At the GGA-PBE level, NiAuSn8 (space group C222) (+3% biaxial strain in the (001) plane) shows a V/N of 26 Å^3/atom.

At the HSE03 level, a 2D sheet of W2ZrS3Se3 shows a computed direct gap E_g,dir of 0.760 eV.

According to SevenNet-0+D3(BJ) (machine-learned potential), ZnAl2S2Se2 (space group Cmm2, No. 35) has an enthalpy of formation of -1.0 eV/atom.

At the GGA-PBEsol level, rock-salt aluminum nitride (at p = 3 GPa) (remark: doubtful: it includes the strain energy of another functional's geometry) shows a relative enthalpy (H − H_wurtzite) of 64.83 meV atom⁻¹.